First-principles data

Q: What does r²SCAN+rVV10//rev-vdW-DF2 give for the reaction HF* + O* → OH* + F* on Al/Cu-terminated θ-CuAl2(101) (remark: the same calculation in rev-vdW-DF2 missed its lab check; the top lies below the separated reactants or products)?
A: The activation energy relative to the separately adsorbed reactants is -0.11 eV.

Q: What does r2SCAN meta-GGA give for La substituting for Hf at the (110) twin boundary in monoclinic HfO2 (substituting for Hf 2.0 Å from the boundary plane, charge -1, one solute atom per 1.15 nm²) (remark: not checked against measurements; no finite-size charge correction)?
A: The segregation energy relative to a substitutional site in bulk HfO₂ (negative = favorable segregation) is -0.86 eV.

Task: estimate the HSE06 hybrid DFT result for Hf on Al's site next to a vacancy of O in α-Al2O3 (R-3c) (charge -1, spin 1, about C1 symmetry, nucleus: O with 4 Al at 1.86 to 1.98 Å, 3.23 Å from the atom with the most spin) (remark: the ground state is unsure).
Answer: isotropic ¹⁷O hyperfine constant A_iso -33.3 MHz, uniaxial hyperfine constant b of the oxygen-17 nucleus (A∥ = a + 2b) -2.74 MHz, eQV_zz/h at the ¹⁷O nucleus 2.45 MHz, η_Q 0.40, N↑ − N↓ in the atom's Voronoi cell 0.063 electrons and atomic s spin population ρ_s (PAW sphere) 0.007 electrons

Task: estimate the rev-vdW-DF2 result for the HfSSe/HfSe₂ heterobilayer (HfSSe on top, ordered Se-Hf-S from the bottom) under interlayer sliding from AbC AcB to AbC BaC stacking (stacking order: bottom → top, anions: uppercase, in-plane lattices: strained to match) (remark: not checked against measurements).
Answer: unit-cell parameter 3.703 angstrom, change in the potential step ΔV = V(vacuum above) − V(vacuum below) -166.6 mV and switchable 2D polarization (half the absolute change in out-of-plane dipole moment per unit area) 0.738 pC/m

Task: estimate the HSE06 ΔSCF on r²SCAN+rVV10 geometries result for an O atom (bonded to C) of intact adsorbed CO on clean (1̄11)-oriented monoclinic ZrO₂ surface (adsorbed at a surface density of 0.75 × 10¹⁴ per cm²) (remark: not checked against measurements; less sure, as electrons probably drifted into a level that the hole pulls down).
Answer: E_B(O 1s) − E_B(O 1s, O bonded to C in CO gas) -1.65 eV

Q: What does r²SCAN with HSE06 band edges give for Si on P's site in InAlP2 (P-4m2) (in the growth that favours it most, with chemical potentials relative to the elements of 0 eV for Si and -0.76 eV for P) (remark: not converged with the cell's size; not checked against measurements)?
A: The charge-state +1 formation energy (E_F at the VB maximum) is 1.56 eV.

Task: estimate the transition-state theory on RPBE with r²SCAN+rVV10's prefactor result for an isolated Sn adatom at a close-packed step edge of Cu(100) (remark: the same calculation in r2SCAN+rVV10 missed its lab check on barriers).
Answer: periphery-diffusion hopping rate per path along the foot of the step at 25 °C 1.1e+09 s⁻¹, periphery-diffusion hopping rate per path along the foot of the step at 100 °C 4.9e+09 s⁻¹, periphery-diffusion hopping rate per path along the foot of the step at 250 °C 2.7e+10 s⁻¹ and periphery-diffusion hopping rate per path along the foot of the step at 400 °C 7e+10 s⁻¹

Q: What does HSE06 hybrid DFT give for a W substitutional on Al (W_Al) in ordered In₀.₂₅Al₀.₇₅As (#215) (chemically ordered alloy)?
A: The emission bandwidth at 300 K for hole capture by a center of charge 0 is 0.24 eV.